We ran HSE06 hybrid DFT on the (10-1) surface of SbAs3Se6 (P21/m) (ending in Se over Sb, Se and AsSe, from the bulk band edges) and found that its VBM depth below vacuum is 5.16 eV.
We ran r2SCAN meta-GGA on KCuO2 (100) (Cmcm, No. 63) (terminated by KCuO2 over KCuO2, from the bulk band edges) and found that its VBM depth below vacuum is 4.46 eV.
We ran r2SCAN meta-GGA on the (001) surface of Bi2O2Te (I4/mmm) (ending in half a plane of Te over Bi, from the bulk band edges) and found that its VBM depth below vacuum is 4.87 eV.
We ran r2SCAN meta-GGA on aluminate sodalite Cd4Al6O12Te (100) (terminated by half a layer of Al over 2 Cd, from the bulk band edges) and found that its VBM depth below vacuum is 7.78 eV.
When the (010) surface of NaCuZr2F11 (P-1) (ending in F over F and Zr, from the bulk band edges) is calculated with HSE06 hybrid DFT, the VBM depth below vacuum is 9.78 eV.
We ran HSE06 hybrid DFT on the (001) surface of Ba2In2O5 (C2/c) (ending in half a plane of BaO2 over In, from the bulk band edges) and found that its VBM depth below vacuum is 5.78 eV.
When the (001) surface of Gd2IrO6 (P212121) (ending in O over O, O and Ir, from the bulk band edges) is calculated with HSE06 hybrid DFT, the VBM depth below vacuum is 7.70 eV.
When the (010) surface of La(SO4)Cl (P21/c) (ending in O (out of SO2) over Cl, SO (out of SO2), O, O, La, La, O, O and SO2, from the bulk band edges) is calculated with HSE06 hybrid DFT, the VBM depth below vacuum is 9.46 eV.
When Ti2Pt2GaSb (112) (I-42d, No. 122) (terminated by GaSb over 2 Pt, from the bulk band edges) is calculated with r2SCAN meta-GGA, the VBM depth below vacuum is 5.10 eV.
When the (01-11) surface of Ba3Hf2TiO9 (P-3m1) (ending in Hf2TiO6 over Ba3O3, from the bulk band edges) is calculated with r2SCAN meta-GGA, the VBM depth below vacuum is 6.25 eV.
We ran HSE06 hybrid DFT on the (1-32) surface of Lu4Zr3O12 (P1) (ending in O over Lu4Zr3O11, from the bulk band edges) and found that its VBM depth below vacuum is 6.70 eV.
We ran HSE06 hybrid DFT on the (110) surface of Sr3Fe2O8 (C2/m) (ending in half a plane of Sr over Sr and O, from the bulk band edges) and found that its VBM depth below vacuum is 4.72 eV.